According to PBEsol, CuBe₄As₃ in No. 187 has an atomic volume of 14.4 A^3/atom.

At the PBEsol level, t-ZrO₂ (uniaxial [110] strain of +2%) (remark: doubtful) shows a hole effective mass (harmonic mean over directions) of 1.394 m₀.

According to rSCAN, CSi5 in P3m1 (remark: doubtful: it includes the strain energy of another functional's geometry) has a formation energy per atom of 0.28 eV/atom.

At the GW (G₀W₀@PBE) level, ordered Ga₀.₅Al₀.₅Sb in No. 156 shows a computed E_gap of 0.79 eV.

At the r2SCAN level, a free-standing 2D crystal of BiSbSeTe₂ (+4.5% in-plane uniaxial strain perpendicular to the shortest lattice vector) shows a computed min. direct gap of 0.859 eV.

According to PBE, TaNb₂CN₂ in No. 156 has an atomic volume of 11.1 A^3/atom.

At the r2SCAN level, SnPbGe₂ in No. 25 (biaxial ε∥ = -2.4%, (100) plane) shows an electronic density of states near the Fermi level (within about 0.2 eV) of 0.132 states/eV per atom and an average in-plane stress (tensile positive) of -2.136 GPa.

At the GW (G₀W₀@PBE) level, ZrGeO₄ in No. 65 shows a computed E_gap of 2.96 eV.

According to vdW-DF, ordered Ta₀.₅Nb₀.₅MoAl₆ in No. 47 (uniaxial [100] strain of -1.2%) has an electronic density of states near the Fermi level (within about 0.4 eV) of 0.373 states/eV per atom.

According to PBEsol, rock-salt NbC (lattice fixed to that of NbN) has a bulk modulus B0 of 391 GPa. When unstrained NbC (Fm-3m) is measured, the bulk modulus is 296 GPa.

At the PBEsol level, Cd₄SnSe₄Te in No. 160 shows a formation energy per atom of -0.46 eV/atom.

According to rev-vdW-DF2, ScSbSeTe₂ in No. 8 has a hole effective mass (harmonic mean over directions) of 0.277 m₀.

According to EAM (force field), AgCu₂Ni in No. 216 (remark: without LO-TO splitting) has a highest-frequency Γ mode without LO–TO splitting of 213 cm-1.

According to PBE+U, La₃Al₅MnO₁₄ in No. 150 has a lattice parameter a of 8.158 angstrom and a lattice constant c of 5.015 angstrom.

According to LDA, a free-standing 2D crystal of SnI₂ (lattice fixed to that of PbI₂) has a computed E_gap of 1.84 eV.

According to GFN1-xTB (tight binding), Ga₅AlAs₆ in No. 156 has an atomic volume of 23.6 A^3/atom.